β-Si3N4, Pt_Si, charge +1, spin 1/2, about Cs symmetry, nucleus: Pt with 4 N at 1.84 to 2.00 Å, part of the defect and with the most spin; HSE06 (remark: transition-metal guests' couplings missed their lab check; much of the isotropic part may be the PAW potential's error; the orbital term is left out, and may be large); isotropic hyperfine interaction a_iso with platinum-195 -765 MHz
Si, Pt_Si–C_i complex, charge -1, spin 1/2, about Cs symmetry, nucleus: Pt with 5 Si at 2.35 to 2.51 Å, part of the defect, 3.47 Å from the atom with the most spin; HSE06 (remark: transition-metal guests' couplings missed their lab check); isotropic hyperfine interaction a_iso with platinum-195 -18.4 MHz; anisotropic ¹⁹⁵Pt hyperfine coupling constant b (A∥ = a + 2b) 9.38 MHz